Simulation summary

Crystal; Space group; System; Functional; Calculated smallest direct gap [eV]
orthorhombic SnGe₂O₆; C222; -; HSE06; 4.392
GaAlN2; P3m1; +2% biaxial strain in the (0001) plane; HSE06@PBE; 3.672